Q: What does PBEsol on HSE06 geometries give for Ga on Si's site next to Mg on Si's site in 4H-SiC (P63mc) (4H polytype, charge -1, spin 1, on the hexagonal site of Si and the quasi-cubic site of Si, about C1 symmetry, nucleus: Si with 4 C at 1.81 to 1.89 Å, 1.81 Å from the atom with the most spin) (remark: the ground state is unsure)?
A: The net spin on the atom (in its Voronoi cell) is 0.011 electrons.

Q: What does DFT-HSE06 give for the complex formed by oxygen-site fluorine and hafnium-site tungsten in ZrHfO$_4$ (Pc) (polar orthorhombic phase, Hf and Zr in alternate (001) planes, charge +1, spin 1, on the O site with 2 Hf and 1 Zr at a mean 2.11 Å, about C1 symmetry, nucleus: Zr with 7 O at 2.03 to 2.29 Å, 3.38 Å from the atom with the most spin)?
A: The net spin on the atom (in its Voronoi cell) is 0.005 electrons, the net s spin on the atom (in its PAW sphere) is 0.003 electrons and the net d spin on the atom (in its PAW sphere) is 0.003 electrons.

Task: estimate the r2SCAN on HSE06 geometries result for the complex formed by substitutional indium and substitutional sulfur in Si-I (charge 0, spin 1/2, about C3v symmetry, nucleus: Si with 3 Si at 2.34 to 2.35 Å and 1 S at 2.39 Å, with the most spin, mean of 3 alike) (remark: probably depends on the cell's size).
Answer: net spin on the atom (in its Voronoi cell) 0.120 electrons

Q: What does DFT-HSE06 give for vanadium (V, which isn't a vacancy) on Al's site in wurtzite AlN (P63mc) (charge -1, spin 3/2, about C1 symmetry, nucleus: V with 4 N at 2.06 to 2.11 Å, part of the defect and with the most spin)?
A: The net spin on the atom (in its Voronoi cell) is 2.565 electrons, the net s spin on the atom (in its PAW sphere) is 0.018 electrons, the net p spin on the atom (in its PAW sphere) is 0.035 electrons and the net d spin on the atom (in its PAW sphere) is 2.387 electrons.

Q: What does PBEsol on HSE06 geometries give for Pt on Si's site in zinc-blende SiGe (F-43m) (an ordered alloy, charge +1, spin 1/2, about C3v symmetry, nucleus: Si with 4 Ge at 2.40 Å, 7.8 Å from the atom with the most spin, mean of 3 alike) (remark: sensitive to the k-mesh)?
A: The net spin on the atom (in its Voronoi cell) is 0.013 electrons.

Q: What does r2SCAN on HSE06 geometries give for the complex formed by hafnium-site aluminum and hafnium-site niobium in m-HfO$_2$ (charge +1, spin 1/2, about C1 symmetry, nucleus: Hf with 7 O at 2.03 to 2.28 Å, 2.28 Å from the atom with the most spin) (remark: a lower, rearranged state exists)?
A: The net spin on the atom (in its Voronoi cell) is -0.012 electrons.

Task: estimate the r2SCAN on HSE06 geometries result for the complex formed by a gallium-on-arsenic antisite and the arsenic vacancy in ZB GaAs (charge 0, spin 1/2, about C1 symmetry, nucleus: As with 4 Ga at 2.45 to 2.47 Å, 4.21 Å from the atom with the most spin).
Answer: net spin on the atom (in its Voronoi cell) 0.024 electrons

Task: estimate the r2SCAN on HSE06 geometries result for Sc on Hf's site in HfSiO4 (I41/amd) (charge +1, spin 1, about C1 symmetry, nucleus: Hf with 8 O at 2.06 to 2.28 Å, 4.07 Å from the atom with the most spin) (remark: a lower, rearranged state exists).
Answer: net spin on the atom (in its Voronoi cell) -0.012 electrons